Simulation summary

Cu (Fm-3m), In-Pd pair (In on Cu's site and Pd on Cu's site), 108-site supercell; RPBE on rescaled r²SCAN geometries (remark: not checked against measurements; only an order of magnitude, with no vibrational entropy); log10 of the equilibrium pairing constant (the pairs' concentration over the product of the lone atoms', all per host atom, in dilute solution at 100 °C): 2.5; log10 of the equilibrium pairing constant (the pairs' concentration over the product of the lone atoms', all per host atom, in dilute solution at 400 °C): 2.1